Task: estimate the r2SCAN with HSE06 band edges result for the interface between TiCr2 and Ge (110) (remark: this method failed its lab check).
Answer: n-type Schottky barrier 0.48 eV and p-type Schottky barrier 0.18 eV

Task: estimate the r2SCAN with HSE06 band edges result for TiCr2 on CdS(10-10) (remark: this method failed its lab check).
Answer: n-type Schottky barrier 0.31 eV and p-type Schottky barrier 1.85 eV

Task: estimate the r2SCAN+rVV10 with HSE06 band edges result for rhombohedral Sb (0001) on a rhombohedral Ba3Nb2O8 (0001) substrate (remark: this method failed a lab check: a barrier's change between two metals on one substrate).
Answer: n-type Schottky barrier 4.80 eV and p-type Schottky barrier 1.39 eV

Task: estimate the r2SCAN with HSE06 band edges result for Ni3Sn4 on diamond(111) (remark: this method failed its lab check).
Answer: n-type Schottky barrier 4.14 eV and p-type Schottky barrier 1.16 eV

Task: estimate the r2SCAN with HSE06 band edges result for the interface between Nb3Ga2 and diamond (100) (remark: this method failed its lab check).
Answer: n-type Schottky barrier 3.94 eV and p-type Schottky barrier 1.36 eV

Task: estimate the r2SCAN+rVV10 with HSE06 band edges result for cubic Co2MnGa (100) on a cubic PtP2 (100) substrate (remark: this method failed a lab check: a barrier's change between two metals on one substrate).
Answer: n-type Schottky barrier 0.87 eV and p-type Schottky barrier 0.88 eV

Task: estimate the r2SCAN with hybrid band edges result for the InSb/amorphous MgO interface (remark: a learned potential made the glass; this method failed its lab check).
Answer: conduction band offset (MgO relative to InSb) 2.729 eV and valence band offset (hole barrier) 2.915 eV

Q: What does r2SCAN+rVV10 with HSE06 band edges give for tetragonal MoO2 (100) on a tetragonal Sr3SiO5 (110) substrate (remark: this method failed a lab check: a barrier's change between two metals on one substrate)?
A: The n-type Schottky barrier is 3.25 eV and the p-type Schottky barrier is 2.36 eV.

Task: estimate the r2SCAN+rVV10 with HSE06 band edges result for Al(001) on CaCO3(10−14) (calcite structure).
Answer: n-type Schottky barrier 2.72 eV

Task: estimate the r2SCAN with HSE06 band edges result for the interface between BaSi6 and CdZnTe2 (001) (remark: this method failed its lab check).
Answer: n-type Schottky barrier -0.10 eV and p-type Schottky barrier 1.58 eV

Q: What does r2SCAN with HSE06 band edges give for the interface between Ni2Si and Si (100), with In segregation (remark: this method failed its lab check)?
A: The n-type Schottky barrier is 0.62 eV and the p-type Schottky barrier is 0.49 eV.

Task: estimate the r2SCAN with HSE06 band edges result for the interface between Ta and BP (110) (remark: this method failed a lab check: a barrier's change between two contacts on one III–V crystal; this method failed a lab check: a barrier's change between two nitrides or other such compounds on Si or Ge).
Answer: n-type Schottky barrier 0.99 eV and p-type Schottky barrier 0.96 eV

Task: estimate the r2SCAN with HSE06 band edges result for the interface between ZrRuSi and O-terminated diamond (100) (remark: this method failed its lab check).
Answer: n-type Schottky barrier 3.59 eV and p-type Schottky barrier 1.71 eV

Q: What does r2SCAN+rVV10 with HSE06 band edges give for P4/mmm MnPt(001) on Pnnm RuP2(101) (remark: this method failed a lab check: a barrier's change between two metals on one substrate)?
A: The n-type Schottky barrier is 0.22 eV and the p-type Schottky barrier is 0.83 eV.

Task: estimate the r2SCAN with HSE06 band edges result for the interface between Ba and CdS (10-10) (remark: this method failed a lab check: a barrier's change between two contacts on one III–V crystal; this method failed a lab check: a barrier's change between two nitrides or other such compounds on Si or Ge).
Answer: n-type Schottky barrier -0.21 eV and p-type Schottky barrier 2.37 eV

Q: What does r2SCAN+rVV10 with HSE06 band edges give for fcc Rh (100) on a tetragonal WO3 (001) substrate (remark: this method failed a lab check: a barrier's change between two metals on one substrate)?
A: The n-type Schottky barrier is -0.44 eV and the p-type Schottky barrier is 2.10 eV.

Task: estimate the r2SCAN+rVV10 with HSE06 band edges result for the V (110)–rhombohedral trifluoride-type AlF3 (10−10) interface (remark: the interface didn't stay intact).
Answer: n-type Schottky barrier 3.18 eV

Task: estimate the r2SCAN+rVV10 with HSE06 band edges result for 1L WSSe (Se side down)/AuAl2 (111) (remark: this method failed a lab check: a barrier's change between two contacts, against spectra).
Answer: n-type Schottky barrier 0.855 eV and p-type Schottky barrier 1.075 eV

Task: estimate the r2SCAN+rVV10 with HSE06 band edges result for I4/mcm W5Si3(101) on P212121 BaSiO3(001) (remark: this method failed a lab check: a barrier's change between two metals on one substrate).
Answer: n-type Schottky barrier 1.58 eV and p-type Schottky barrier 4.88 eV

Task: estimate the r2SCAN with HSE06 band edges result for Ta2Ni on BP(001) (remark: this method failed its lab check).
Answer: n-type Schottky barrier 1.21 eV and p-type Schottky barrier 0.73 eV

Task: estimate the r2SCAN+rVV10 with HSE06 band edges result for rhombohedral PtTe (0001) on a trigonal CaSb2O6 (10-11) substrate (remark: this method failed a lab check: a barrier's change between two metals on one substrate).
Answer: n-type Schottky barrier 1.49 eV and p-type Schottky barrier 3.31 eV

Task: estimate the r2SCAN with HSE06 band edges result for the interface between Nb6C5 and InP (110) (remark: this method failed its lab check).
Answer: n-type Schottky barrier 0.21 eV and p-type Schottky barrier 1.12 eV

Task: estimate the r2SCAN+rVV10 with HSE06 band edges result for rutile RuO2 (110) on a cubic Li3Sb (110) substrate (remark: this method failed a lab check: a barrier's change between two metals on one substrate).
Answer: n-type Schottky barrier 1.08 eV and p-type Schottky barrier -0.05 eV

Q: What does r2SCAN with HSE06 band edges give for the interface between ZrNi and AlGaN2 (0001) (remark: this method failed its lab check)?
A: The n-type Schottky barrier is 1.41 eV and the p-type Schottky barrier is 2.78 eV.